{"formula": "LaTa6Sn6", "sg": "#191", "xc": "DFT-r2SCAN", "lattice constant a [Å]": 5.790, "lattice constant c [Å]": 9.616}
{"formula": "Pd2Au2Bi", "sg": "#127", "xc": "DFT-PBEsol", "lattice constant a [Å]": 7.231, "lattice constant c [Å]": 3.503}